Q: What does PBEsol on HSE06 geometries give for a B-on-N antisite paired with C on the N site in hexagonal BN (at the measured lattice, charge 0, spin 1/2, about C1 symmetry, nucleus: B with 1 N at 1.38 Å, 1 C at 1.50 Å and 1 B at 1.59 Å, 1.59 Å from the atom with the most spin)?
A: The isotropic ¹¹B hyperfine coupling constant is 12.7 MHz, the dipolar hyperfine coupling T of ¹¹B (A∥ = a_iso + 2T) is 8.00 MHz, the C_Q(¹¹B) is -3.04 MHz and the atomic spin population (Voronoi partitioning) is 0.097 electrons.